Simulation summary

Ba₂Bi₂O₇ (space group C2/m, No. 12) by rMS-RPBEl (remark: doubtful) => hole mass (harmonic mean over directions) 2.487 m_e
La₂CF₂ (space group R3̄m, No. 166) by r²SCAN+D3(BJ) (remark: doubtful: two programs disagree under rev-vdW-DF2) => hole mass (harmonic mean over directions) 2.008 m_e